{"formula": "RuAl", "sg": "Pm-3m", "case": "step along [011] on the Al-ended (100) surface, unreconstructed, one layer high, from the vicinal (5 -1 1) surface with terraces 10.5 Å wide, lowest-energy edge termination in PBEsol at midway chemical potentials, whose least coordinated atom is Al with 6 neighbours, stoichiometric", "xc": "r²SCAN+rVV10 on rescaled PBEsol geometries", "remark": "such dipoles came out smaller than the few measured ones", "electric dipole moment of one repeat length of step (positive for work function change ΔΦ < 0) [D]": -0.783}
{"formula": "MoSi2", "case": "[3-31] step on the (110) surface, C11b structure, unreconstructed, one layer high, from the vicinal (5 4 -3) surface with terraces 10.2 Å wide", "xc": "PBEsol", "remark": "such dipoles came out smaller than the few measured ones", "electric dipole moment of one repeat length of step (positive for work function change ΔΦ < 0) [D]": 0.082}
{"formula": "CoSi2", "case": "non-close-packed step running along [11-2] on the (111) surface, CaF₂ structure, non-reconstructed, from vicinal (132) with monolayer steps separated by 7.5 Å terraces, complete Si–Co–Si sandwich on top, step-edge termination with the third lowest PBEsol energy midway between the Si-rich and Co-rich limits, fewest neighbors on Co (4), 1 fewer Si per edge repeat than bulk and terraces account for", "xc": "PBEsol", "remark": "such dipoles came out smaller than the few measured ones", "electric dipole moment of one repeat length of step (positive for work function change ΔΦ < 0) [D]": 0.733}
{"formula": "Rh", "sg": "Fm-3m, no. 225", "case": "[011] step on the (100) surface, unreconstructed, monatomic step, from vicinal (3 -1 1), terrace width 4.0 Å", "xc": "LDA on rescaled PBEsol geometries", "remark": "such dipoles came out smaller than the few measured ones", "electric dipole moment of one repeat length of step (positive for work function change ΔΦ < 0) [D]": 0.094}
{"formula": "NiSi2", "case": "close-packed B-type step (triangular microfacet) on the (111) surface, fluorite structure, unreconstructed, terrace ending in a whole Si-Ni-Si layer, one layer high, from the vicinal (221) surface with terraces 11.0 Å wide, third lowest-energy edge termination in PBEsol at midway chemical potentials, whose least coordinated atom is Si with 4 neighbours, with 1 more Si atom per period than the crystal and its terraces would have", "xc": "r²SCAN+rVV10 on rescaled PBEsol geometries", "remark": "such dipoles came out smaller than the few measured ones", "electric dipole moment of one repeat length of step (positive for work function change ΔΦ < 0) [D]": -0.364}
{"formula": "Ru", "sg": "P63/mmc, no. 194", "case": "[-12-10] step on the (10-10) surface, single-height step modelled by the stepped (30-31) surface without reconstruction, terraces 12.7 Å across ending in two closely spaced planes, edge termination ranked second in stability by PBEsol, whose most undercoordinated atom is 6-coordinate Ru", "xc": "LDA on rescaled PBEsol geometries", "remark": "such dipoles came out smaller than the few measured ones", "electric dipole moment of one repeat length of step (positive for work function change ΔΦ < 0) [D]": 0.281}
{"formula": "Cu", "sg": "Fm-3m, no. 225", "case": "[001] step on the (110) surface, unreconstructed, monatomic step, from vicinal (210), terrace width 3.8 Å", "xc": "r²SCAN+rVV10 on rescaled PBEsol geometries", "remark": "such dipoles came out smaller than the few measured ones", "electric dipole moment of one repeat length of step (positive for work function change ΔΦ < 0) [D]": 0.037}
{"formula": "Al", "sg": "Fm-3m, no. 225", "case": "non-close-packed step running along [11-2] on the (111) surface, unreconstructed, monatomic step, from vicinal (132), terrace width 5.7 Å", "xc": "LDA on rescaled PBEsol geometries", "remark": "rough, as it depends on the slab's thickness; such dipoles came out smaller than the few measured ones", "electric dipole moment of one repeat length of step (positive for work function change ΔΦ < 0) [D]": -0.065}
{"formula": "WSi2", "case": "[001] step on the (110) surface, C11b structure, unreconstructed, one layer high, from the vicinal (530) surface with terraces 9.1 Å wide", "xc": "PBEsol", "remark": "such dipoles came out smaller than the few measured ones", "electric dipole moment of one repeat length of step (positive for work function change ΔΦ < 0) [D]": -0.481}
{"formula": "NiAl", "sg": "Pm-3m, no. 221", "case": "[1-10] step on the (110) surface, unreconstructed single-layer step, vicinal (3 3 -1) surface, terrace width 8.6 Å, most stable edge termination in PBEsol at mid-range chemical potentials, lowest-coordinated atom 7-fold Al, excess of 0.5 Al atoms per period relative to bulk plus terraces", "xc": "LDA on rescaled PBEsol geometries", "remark": "such dipoles came out smaller than the few measured ones", "electric dipole moment of one repeat length of step (positive for work function change ΔΦ < 0) [D]": 0.223}
{"formula": "Ir", "sg": "Fm-3m, no. 225", "case": "[011] step on the (100) surface, unreconstructed, monatomic step, from vicinal (3 -1 1), terrace width 4.1 Å", "xc": "RPBE on rescaled PBEsol geometries", "remark": "such dipoles came out smaller than the few measured ones", "electric dipole moment of one repeat length of step (positive for work function change ΔΦ < 0) [D]": 0.098}